Calculated properties

At the PBEsol level, Pt3 Sr2 Zn6 in P-62m shows a C33 of 86.91 GPa, a C44 of 22.96 GPa, a Voigt-Reuss-Hill Poisson ratio ν_VRH of 0.346, a vL (polycrystal) of 3.393 km/s, a S-wave velocity of the polycrystalline material of 1.647 km/s and a Debye temperature (elastic) of 205.9 K. According to PBEsol, As1 Cd4 I1 Se2 in I-42m has a C33 of 56.50 GPa, a C44 of 17.52 GPa, a Voigt-Reuss-Hill Poisson ratio ν_VRH of 0.366, a vL (polycrystal) of 3.298 km/s, a S-wave velocity of the polycrystalline material of 1.517 km/s and a Debye temperature (elastic) of 163.3 K. At the PBEsol level, Cr1 Ge1 Ta1 in P-62m shows a C33 of 305.8 GPa, a C44 of 154.5 GPa, a Voigt-Reuss-Hill Poisson ratio ν_VRH of 0.291, a vL (polycrystal) of 5.604 km/s, a S-wave velocity of the polycrystalline material of 3.043 km/s and a Debye temperature (elastic) of 417.1 K. At the PBEsol level, Fe1 Li1 O6 Ti2 in R3 (remark: not the ground state) shows a C33 of 247.5 GPa, a C44 of 57.67 GPa, a maximum local spin moment of 3.813 μ_B, a Voigt-Reuss-Hill Poisson ratio ν_VRH of 0.300, a vL (polycrystal) of 7.705 km/s and a S-wave velocity of the polycrystalline material of 4.119 km/s. According to r2SCAN, Co3 Nb1 in R-3m has a C33 of 488.3 GPa, a C44 of 121.9 GPa, a Voigt-Reuss-Hill Poisson ratio ν_VRH of 0.277, a vL (polycrystal) of 6.783 km/s, a S-wave velocity of the polycrystalline material of 3.766 km/s and a Debye temperature (elastic) of 550.5 K. According to LDA, rubidium calcium trifluoride (RbCaF3) in P4/mbm has a C33 of 149.7 GPa, a C44 of 23.50 GPa, a Voigt-Reuss-Hill Poisson ratio ν_VRH of 0.295, a vL (polycrystal) of 5.284 km/s, a S-wave velocity of the polycrystalline material of 2.851 km/s and a Debye temperature (elastic) of 374.0 K. When RbCaF3 (cubic perovskite, Pm-3m) is measured, the longitudinal speed of sound is 5.028 km/s (298 K, isotropic Hill average of measured single-crystal elastic constants, ultrasonic pulse) and the Debye temperature is 358.7 K (298 K, from elastic constants, from Hill-average sound velocities, ultrasonic pulse). When RbCaF3 (perovskite, Pm-3m) is measured, the Poisson's ratio is 0.27 (298 K, Hill average of measured single-crystal constants, ultrasonic pulse) and the transverse speed of sound is 2.821 km/s (298 K, Hill average of measured single-crystal constants, ultrasonic pulse). According to r2SCAN, S4 Sc5 Si1 in I4/m has a C33 of 231.6 GPa, a C44 of 48.70 GPa, a Voigt-Reuss-Hill Poisson ratio ν_VRH of 0.233, a vL (polycrystal) of 7.261 km/s, a S-wave velocity of the polycrystalline material of 4.285 km/s and a Debye temperature (elastic) of 536.4 K. At the PBEsol level, Mo1 Ta2 in P4/mmm shows a C33 of 345.4 GPa, a C44 of 59.01 GPa, a Voigt-Reuss-Hill Poisson ratio ν_VRH of 0.360, a vL (polycrystal) of 4.636 km/s, a S-wave velocity of the polycrystalline material of 2.168 km/s and a Debye temperature (elastic) of 284.0 K. According to PBEsol, Ir1 Rh1 Si2 Zn4 in P-6m2 has a C33 of 267.5 GPa, a C44 of 55.91 GPa, a Voigt-Reuss-Hill Poisson ratio ν_VRH of 0.314, a vL (polycrystal) of 5.338 km/s, a S-wave velocity of the polycrystalline material of 2.779 km/s and a Debye temperature (elastic) of 380.6 K. At the PBEsol level, Zr8Ga4BC3 in R-3m shows a C33 of 191.0 GPa, a C44 of 58.24 GPa, a highest phonon frequency at q = 0 for the cell used in the calculation of 621.4 cm^-1, a ΔH_mix relative to Zr2GaC (R-3m) and Zr2GaB (R-3m) of 0.572 meV/atom, a Voigt-Reuss-Hill Poisson ratio ν_VRH of 0.279 and a vL (polycrystal) of 5.713 km/s. At the r2SCAN level, Ga1 Mo1 Rh6 in P4/mmm shows a C33 of 410.4 GPa, a C44 of 185.1 GPa, a Voigt-Reuss-Hill Poisson ratio ν_VRH of 0.281, a vL (polycrystal) of 6.168 km/s, a S-wave velocity of the polycrystalline material of 3.402 km/s and a Debye temperature (elastic) of 469.6 K. According to PBEsol, LaNiAl4Ge2 in R-3m has a C33 of 163.1 GPa, a C44 of 51.98 GPa, a Voigt-Reuss-Hill Poisson ratio ν_VRH of 0.249, a vL (polycrystal) of 5.756 km/s, a S-wave velocity of the polycrystalline material of 3.325 km/s and a Debye temperature (elastic) of 410.7 K. According to PBEsol, Ge1 La3 S2 in P-3m1 has a C33 of 97.00 GPa, a C44 of 59.61 GPa, a Voigt-Reuss-Hill Poisson ratio ν_VRH of 0.275, a vL (polycrystal) of 4.633 km/s, a S-wave velocity of the polycrystalline material of 2.580 km/s and a Debye temperature (elastic) of 287.6 K. According to HSE06, S1 Sn1 Y2 in I4_1/amd has a C33 of 172.5 GPa, a C44 of 27.28 GPa, a highest phonon frequency at q = 0 for the cell used in the calculation of 247.3 cm^-1, a Voigt-Reuss-Hill Poisson ratio ν_VRH of 0.245, a vL (polycrystal) of 4.861 km/s and a S-wave velocity of the polycrystalline material of 2.824 km/s. According to PBEsol, Bi1 C2 Ge1 Ti4 in P-6m2 has a C33 of 229.0 GPa, a C44 of 81.66 GPa, a Voigt-Reuss-Hill Poisson ratio ν_VRH of 0.256, a vL (polycrystal) of 5.861 km/s, a S-wave velocity of the polycrystalline material of 3.354 km/s and a Debye temperature (elastic) of 457.3 K. At the PBEsol level, Al6 Co1 Cu2 Rh1 in P3m1 shows a C33 of 267.7 GPa, a C44 of 77.56 GPa, a Voigt-Reuss-Hill Poisson ratio ν_VRH of 0.248, a vL (polycrystal) of 6.748 km/s, a S-wave velocity of the polycrystalline material of 3.908 km/s and a Debye temperature (elastic) of 531.0 K. At the r2SCAN level, Co2 V2 Zn1 in P4/mbm shows a C33 of 301.9 GPa, a C44 of 79.62 GPa, a Voigt-Reuss-Hill Poisson ratio ν_VRH of 0.346, a vL (polycrystal) of 6.188 km/s, a S-wave velocity of the polycrystalline material of 3.005 km/s and a Debye temperature (elastic) of 437.6 K. According to PBEsol, Ga3 Rh1 Y2 in P6_3/mmc has a C33 of 219.6 GPa, a C44 of 72.53 GPa, a Voigt-Reuss-Hill Poisson ratio ν_VRH of 0.256, a vL (polycrystal) of 5.003 km/s, a S-wave velocity of the polycrystalline material of 2.867 km/s and a Debye temperature (elastic) of 360.3 K. According to PBEsol, Cu1 Ti1 W1 in P4/nmm has a C33 of 320.4 GPa, a C44 of 88.58 GPa, a Voigt-Reuss-Hill Poisson ratio ν_VRH of 0.296, a vL (polycrystal) of 5.319 km/s, a S-wave velocity of the polycrystalline material of 2.862 km/s and a Debye temperature (elastic) of 391.8 K. According to PBEsol, Au1 Ga3 Sc2 in P3m1 has a C33 of 135.2 GPa, a C44 of 68.33 GPa, a Voigt-Reuss-Hill Poisson ratio ν_VRH of 0.255, a vL (polycrystal) of 4.751 km/s, a S-wave velocity of the polycrystalline material of 2.724 km/s and a Debye temperature (elastic) of 344.8 K. According to r2SCAN, La1 Sb1 Y1 in P4/nmm has a C33 of 128.7 GPa, a C44 of 29.14 GPa, a Voigt-Reuss-Hill Poisson ratio ν_VRH of 0.253, a vL (polycrystal) of 4.168 km/s, a S-wave velocity of the polycrystalline material of 2.397 km/s and a Debye temperature (elastic) of 251.2 K. At the PBEsol level, Nb4InC2Bi in P-6m2 shows a C33 of 230.6 GPa, a C44 of 77.37 GPa, a Voigt-Reuss-Hill Poisson ratio ν_VRH of 0.310, a vL (polycrystal) of 5.295 km/s, a S-wave velocity of the polycrystalline material of 2.780 km/s and a Debye temperature (elastic) of 367.9 K. According to PBEsol, Ag3 Zr2 in I4/mmm has a C33 of 128.6 GPa, a C44 of 73.37 GPa, a Voigt-Reuss-Hill Poisson ratio ν_VRH of 0.347, a vL (polycrystal) of 4.384 km/s, a S-wave velocity of the polycrystalline material of 2.120 km/s and a Debye temperature (elastic) of 265.9 K. According to PBEsol, La1 Mg1 Ni2 Si2 in P-3m1 has a C33 of 180.8 GPa, a C44 of 60.73 GPa, a Voigt-Reuss-Hill Poisson ratio ν_VRH of 0.262, a vL (polycrystal) of 5.864 km/s, a S-wave velocity of the polycrystalline material of 3.331 km/s and a Debye temperature (elastic) of 432.4 K.